HSE06 run on wurtzite GaN (P63mc), zinc–vacancy defect pair (Zn_Ga–V_N), charge +1, spin 1/2, about Cs symmetry, nucleus: Ga with 3 N at 1.90 Å, with the most spin, mean of 2 alike (remark: this charge is never the stable one) finished: quadrupole coupling eQVzz/h of ⁶⁹Ga = 77.1 MHz, field-gradient asymmetry η = 0.03, net spin on the atom (in its Voronoi cell) = 0.190 electrons, net s spin on the atom (in its PAW sphere) = 0.009 electrons, net p spin on the atom (in its PAW sphere) = 0.050 electrons, net d spin on the atom (in its PAW sphere) = 0.008 electrons